r²SCAN+rVV10 predicts that F-43m BN(110) on Fm-3m Rh(110) (remark: this method missed its lab check) has a static dielectric constant ε⊥ of the film perpendicular to its plane of 7.13. r²SCAN+rVV10 predicts that cubic BaF2(111) deposited on CaF2-type NiSi2(111) (remark: this method missed its lab check) has a static dielectric constant ε⊥ of the film perpendicular to its plane of 7.41. r²SCAN+rVV10 gives rhombohedral YOF(0001) deposited on body-centered cubic Ta(100) (remark: this method missed its lab check) a static dielectric constant ε⊥ of the film perpendicular to its plane of 11.3. r²SCAN+rVV10 gives P4/nmm LaOCl(001) on Pm-3m NiAl(110) (remark: this method missed its lab check) a static dielectric constant ε⊥ of the film perpendicular to its plane of 10.5. r²SCAN+rVV10 predicts that CaF2 deposited on Si(111) (remark: not checked against measurements) has a static dielectric constant ε⊥ of the film perpendicular to its plane of 6.85. r²SCAN+rVV10 predicts that trigonal GeO2(10-10) deposited on face-centered cubic Pt(111) (remark: this method missed its lab check) has a static dielectric constant ε⊥ of the film perpendicular to its plane of 6.43. r²SCAN+rVV10 gives rhombohedral Al2O3(0001) deposited on ML MoS2 (remark: this method missed its lab check) a static dielectric constant ε⊥ of the film perpendicular to its plane of 11.3. r²SCAN+rVV10 gives tetragonal LaOF(001) deposited on face-centered cubic Pd(100) (remark: this method missed its lab check) a static dielectric constant ε⊥ of the film perpendicular to its plane of 10.7. r²SCAN+rVV10 predicts that monoclinic HfO2(11-1) deposited on cubic TiN(100) (remark: this method missed its lab check) has a static dielectric constant ε⊥ of the film perpendicular to its plane of 17.0. r²SCAN+rVV10 predicts that R-3c Al2O3(0001) on monolayer WS2 (remark: this method missed its lab check) has a static dielectric constant ε⊥ of the film perpendicular to its plane of 11.3. r²SCAN+rVV10 gives R-3c LaAlO3(10-14), distorted by relaxation, on P42/mnm IrO2(100) (remark: this method missed its lab check) a static dielectric constant ε⊥ of the film perpendicular to its plane of 25.1. r²SCAN+rVV10 gives orthorhombic SrHfO3(010) deposited on hexagonal WC(10-10) (remark: this method missed its lab check) a static dielectric constant ε⊥ of the film perpendicular to its plane of 28.5.